First-principles data

When monoclinic Ag2CuVO4 [Cc] is calculated with DFT (r2SCAN), the density ρ is 6.15 g/cc, the decomposition energy ΔE_d (compound minus competing phases) is 33 meV atom⁻¹ and the cohesive energy of the solid is 4.53 eV per atom.

When monoclinic BiVO4 [P21/m] is calculated with r2SCAN+D4, the density ρ is 6.12 g/cc. As measured, BiVO4 (pucherite, Pbcn) has a density of 6.57 g/cm³.

We ran DFT (r2SCAN) on AuTaS3 [Cmcm] and found that its density ρ is 8.47 g/cc, its decomposition energy ΔE_d (compound minus competing phases) is 42 meV atom⁻¹ and its cohesive energy of the solid is 4.78 eV per atom.

When triclinic ZnFe2(SeO4)4 [P-1] is calculated with r2SCAN+U, the density ρ is 3.44 g/cc and the decomposition energy ΔE_d (compound minus competing phases) is 37 meV atom⁻¹.

We ran DFT (r2SCAN) on tetragonal CdSc5N5 [P4/mmm] and found that its density ρ is 4.89 g/cc, its cohesive energy of the solid is 5.96 eV per atom and its Fermi-level density of states is 0.058 per eV per atom.

When Ti4Sb2Se3S8 [P3] is calculated with r2SCAN+rVV10, the density ρ is 3.75 g/cc, the decomposition energy ΔE_d (compound minus competing phases) is 41 meV atom⁻¹, the cohesive energy of the solid is 4.52 eV per atom and the Fermi-level density of states is 0.20 per eV per atom.

We ran DFT (r2SCAN) on monoclinic Na2SnO3 [C2/c] and found that its density ρ is 4.90 g/cc, its decomposition energy ΔE_d (compound minus competing phases) is -107 meV atom⁻¹ and its cohesive energy of the solid is 4.25 eV per atom.

When orthorhombic Dy2O3 [Pnma] is calculated with DFT (r2SCAN), the density ρ is 9.75 g/cc and the decomposition energy ΔE_d (compound minus competing phases) is 86 meV atom⁻¹. Measurements on Dy2O3 (Ia-3) find a density of 8.16 g/cm³.

When orthorhombic HfTiIn5 [Cmmm] is calculated with DFT (r2SCAN), the density ρ is 8.46 g/cc, the decomposition energy ΔE_d (compound minus competing phases) is 1 meV atom⁻¹, the cohesive energy of the solid is 3.54 eV per atom and the Fermi-level density of states is 0.40 per eV per atom.

When monoclinic RaNiP2O7 [P21/c] is calculated with r2SCAN+U, the density ρ is 4.97 g/cc and the decomposition energy ΔE_d (compound minus competing phases) is 20 meV atom⁻¹.

When tetragonal Ta7Sn2H [I4/mmm] is calculated with DFT (r2SCAN), the density ρ is 14.47 g/cc, the cohesive energy of the solid is 6.40 eV per atom and the Fermi-level density of states is 0.762 per eV per atom.

We ran DFT (r2SCAN) on tetragonal KNi2Ga4 [P4/mmm] and found that its density ρ is 5.34 g/cc, its cohesive energy of the solid is 3.21 eV per atom and its Fermi-level density of states is 0.503 per eV per atom.

When monoclinic LaYCoAlO6 [Pc] is calculated with DFT (r2SCAN), the density ρ is 6.41 g/cc, the decomposition energy ΔE_d (compound minus competing phases) is 36 meV atom⁻¹ and the cohesive energy of the solid is 6.42 eV per atom.

We ran vdW-DF3-opt2 on monoclinic SrMoS4 [C2/m] and found that its density ρ is 3.22 g/cc and its decomposition energy ΔE_d (compound minus competing phases) is 243 meV atom⁻¹.

We ran rev-vdW-DF2 on monoclinic In2Se5 [C2] and found that its density ρ is 5.22 g/cc and its decomposition energy ΔE_d (compound minus competing phases) is 32 meV atom⁻¹.

We ran r2SCAN+rVV10 on MgRhCuCdSb2 [Cc] and found that its density ρ is 7.53 g/cc, its decomposition energy ΔE_d (compound minus competing phases) is 52 meV atom⁻¹, its cohesive energy of the solid is 3.41 eV per atom and its Fermi-level density of states is 0.38 per eV per atom.